First-principles data

[r²SCAN with HSE06's shift] glassy Ta0.5Ti0.24La0.15Nb0.11O2.23 (remark: a learned potential made the glass): calculated Tauc band gap = 4.33 eV, refractive index (633 nm) = 2.156
[r²SCAN with HSE06's shift] glassy Ge0.34S0.34Se0.24Si0.08 (remark: a learned potential made the glass): refractive index (1550 nm) = 2.570
[HSE06] amorphous Mg45Al40.5Y8Si6.5 oxide (remark: a learned potential made the glass): calculated electronic band gap taking tail states into account = 4.96 eV
[r²SCAN+rVV10] glassy Te0.42Se0.36Si0.14Ge0.08 (remark: a learned potential made the glass): volumetric mass density = 4.508 g/cm3, elastic modulus = 14.9 GPa, mean number of nearest neighbours = 2.47, average bond length = 2.488 Å, energy of formation ΔEf = -0.132 eV per atom